Computed values

crystal, case, functional, remark, "vertical trap level above E_V of GaN, charge state 0 → -1 [eV]", lattice relaxation energy following the vertical 0 → -1 transition [eV], "vertical trap level above E_V of GaN, charge state -1 → 0 [eV]", lattice relaxation energy following the vertical -1 → 0 transition [eV], mass-weighted displacement ΔQ between charge states 0 and -1 [amu^½ Å]
an N vacancy near the interface of Al2O3 on GaN(0001), "1.5 Å into the GaN from interface 1, the Ga face, (0001), of GaN against Al2O3, at a site bonded to 4 Ga", HSE06, one site in one model; a metastable level; this method missed its lab check, 3.59, 0.85, 1.87, 0.87, 3.2